Calculated properties

NbPt3S3Se5 (P3m1) (+0.75% uniaxial strain along [0001]) was studied in rVV10, where its density of states N(E) averaged over approximately EF ± 0.4 eV equals 0.350 states/eV per atom, its strain energy equals 0.099 meV per atom and its uniaxial stress σ (positive in tension) equals 0.216 GPa.
HfScIr2 (P4/mmm) was studied in MS-B86bl, where its density of states N(E) averaged over approximately EF ± 0.4 eV equals 0.685 states/eV per atom.
Hf2Zr2NbS10 (P3m1) (-0.5% biaxial strain in the (0001) plane) was studied in r2SCAN+D3(BJ), where its density of states N(E) averaged over approximately EF ± 0.4 eV equals 0.190 states/eV per atom, its strain energy equals 0.695 meV per atom and its average in-plane stress (tensile positive) equals -0.910 GPa.
Within DFT (PBEsol), Be8ZrTa3 (Fmmm) is found to have a density of states N(E) averaged over approximately EF ± 0.4 eV of 0.374 states/eV per atom, a Voigt–Reuss–Hill shear modulus of 136.3 GPa, a Hill-averaged Young's modulus of 320.0 GPa, a Hill-averaged Poisson ratio of 0.173, a longitudinal sound velocity vl (polycrystalline) of 6.422 km/s and a transverse acoustic velocity vT in polycrystalline form of 4.037 km/s.
Zr2RhCo (R-3m) was studied in DFT (PBEsol), where its density of states N(E) averaged over approximately EF ± 0.4 eV equals 0.928 states/eV per atom and its largest atomic spin magnetic moment equals 0.827 Bohr magnetons.
Ti7Ge4 (R-3m) was studied in EV93, where its density of states N(E) averaged over approximately EF ± 0.4 eV equals 0.935 states/eV per atom.
Within r2SCAN meta-GGA, BeTl2PbTe4 (Fmm2) (on the lattice of BeTl2GeTe4) is found to have a density of states N(E) averaged over approximately EF ± 0.4 eV of 0.305 states/eV per atom.
Li2WF6 (P-31m) (P-31m order with 33% unlike pairs) was studied in r2SCAN meta-GGA (remark: doubtful: the average over energy may be far from the value at the Fermi level itself, and can even change the other way), where its density of states N(E) averaged over approximately EF ± 0.4 eV equals 0.583 states/eV per atom.
NbMoTi2O8 (C222) (-4.5% biaxial strain in the (001) plane) was studied in DFT-LDA (remark: doubtful: the average over energy may be far from the value at the Fermi level itself, and can even change the other way), where its density of states N(E) averaged over approximately EF ± 0.4 eV equals 0.443 states/eV per atom.
Cu5AuAg2In6Sn2 (Fmm2) (+2.4% biaxial strain in the (010) plane, other dimensions held) was studied in BEEF-vdW (remark: doubtful), where its density of states N(E) averaged over approximately EF ± 0.4 eV equals 0.326 states/eV per atom.
MnFe5Al6 (P4/mmm) was studied in rMS-RPBEl, where its density of states N(E) averaged over approximately EF ± 0.4 eV equals 0.954 states/eV per atom, its near-EF spin polarization equals -64.17 % and its largest atomic spin magnetic moment equals 2.386 Bohr magnetons.
Within WC, Ir2ZnAl (P4/mmm) (remark: doubtful) is found to have a density of states N(E) averaged over approximately EF ± 0.4 eV of 0.319 states/eV per atom.
V3WGe8 (Immm) was studied in SOGGA11, where its density of states N(E) averaged over approximately EF ± 0.4 eV equals 0.421 states/eV per atom.
Rb2NaTa3Se9 (P-3m1) was studied in DFT (PBEsol), where its density of states N(E) averaged over approximately EF ± 0.4 eV equals 0.376 states/eV per atom.
Rb3NiO2 (P4_2/mnm) (+2.25% uniaxial strain along [110], other dimensions held) was studied in r2SCAN meta-GGA, where its density of states N(E) averaged over approximately EF ± 0.4 eV equals 0.467 states/eV per atom, its near-EF spin polarization equals -99.87 %, its largest atomic spin magnetic moment equals 0.796 Bohr magnetons, its strain energy equals 36.73 meV per atom and its uniaxial stress σ (positive in tension) equals 1.558 GPa.
Ba2CuFeO3S (P4/nmm) (-3.6% biaxial strain in the (100) plane, other dimensions held) was studied in DFT (PBEsol), where its density of states N(E) averaged over approximately EF ± 0.4 eV equals 0.356 states/eV per atom, its near-EF spin polarization equals -64.96 %, its largest atomic spin magnetic moment equals 3.364 Bohr magnetons, its strain energy equals 28.32 meV per atom and its average in-plane stress (tensile positive) equals -8.559 GPa.
Ba3Sr3Pb2SbGe3 (C2) (+1% biaxial strain in the (010) plane) was studied in HSE12s, where its density of states N(E) averaged over approximately EF ± 0.4 eV equals 0.458 states/eV per atom.
Sn7Ge6Si (R3m) was studied in DFT-LDA, where its density of states N(E) averaged over approximately EF ± 0.4 eV equals 0.087 states/eV per atom.
Within r2SCAN meta-GGA, MnFe3Ni12 (P4/mmm) is found to have a density of states N(E) averaged over approximately EF ± 0.4 eV of 0.546 states/eV per atom, a near-EF spin polarization of -46.52 %, a Voigt–Reuss–Hill shear modulus of 109.2 GPa, a Hill-averaged Young's modulus of 278.6 GPa, an elastic tensor component C11 of 294.6 GPa and an elastic tensor component C12 of 158.8 GPa.
Within r2SCAN+D3(BJ), HfVPb3S10 (P3m1) is found to have a density of states N(E) averaged over approximately EF ± 0.4 eV of 0.231 states/eV per atom, a near-EF spin polarization of 70.00 % and a largest atomic spin magnetic moment of 1.566 Bohr magnetons.
CGe13Si2 (P3m1) was studied in r2SCAN meta-GGA, where its density of states N(E) averaged over approximately EF ± 0.4 eV equals 0.057 states/eV per atom.
Within r2SCAN meta-GGA, MnSiN2 (R-3m) (remark: not the ground state) is found to have a density of states N(E) averaged over approximately EF ± 0.4 eV of 0.227 states/eV per atom and a largest atomic spin magnetic moment of 2.863 Bohr magnetons.
TaMoNiAl9 (R3) was studied in r2SCAN meta-GGA, where its density of states N(E) averaged over approximately EF ± 0.4 eV equals 0.436 states/eV per atom.
Within HSE06 hybrid DFT, Zr4Cu4Si3Ge (Pm) is found to have a density of states N(E) averaged over approximately EF ± 0.4 eV of 0.329 states/eV per atom.
Nb3AlN2 (P6_3/mmc) (-3% biaxial strain in the (0001) plane, other dimensions held) was studied in r2SCAN+SOC, where its density of states N(E) averaged over approximately EF ± 0.4 eV equals 0.595 states/eV per atom, its strain energy equals 33.81 meV per atom and its average in-plane stress (tensile positive) equals -11.28 GPa.
Within r2SCAN-L, Ca2PtRhSi2 (P2_1/m) (+1.5% biaxial strain in the (001) plane) is found to have a density of states N(E) averaged over approximately EF ± 0.4 eV of 0.573 states/eV per atom.
Within r2SCAN meta-GGA, BaBiO3 (Pm-3m) (at 1.5 GPa) (remark: doubtful: the cells may differ in a second way, such as a distortion that only some of them made, so their differences needn't come from the stated change) is found to have a density of states N(E) averaged over approximately EF ± 0.4 eV of 0.131 states/eV per atom.
Cu3AgAl3 (P1) (P1 order with 50% unlike pairs) was studied in DFT-LDA, where its density of states N(E) averaged over approximately EF ± 0.4 eV equals 0.294 states/eV per atom.
Within DFT-LDA, MnAu2In (Pmmm) is found to have a density of states N(E) averaged over approximately EF ± 0.4 eV of 0.602 states/eV per atom, a largest atomic spin magnetic moment of 3.647 Bohr magnetons, a Ku of -0.056 MJ/m³ and a μ_orb of the most magnetic element of -0.018 Bohr magnetons.
Sr2NiO3F (P4/nmm) was studied in rMGGAC, where its density of states N(E) averaged over approximately EF ± 0.4 eV equals 0.233 states/eV per atom, its near-EF spin polarization equals 57.55 % and its largest atomic spin magnetic moment equals 0.958 Bohr magnetons.
CoZr4N5 (I4/m) (no spin) was studied in OFR2, where its density of states N(E) averaged over approximately EF ± 0.4 eV equals 0.589 states/eV per atom.
NbMoSe4 (Amm2) was studied in r2SCAN+D3(BJ), where its density of states N(E) averaged over approximately EF ± 0.4 eV equals 0.394 states/eV per atom and its ΔE relative to the Pmmn configuration equals 3.027 meV per atom.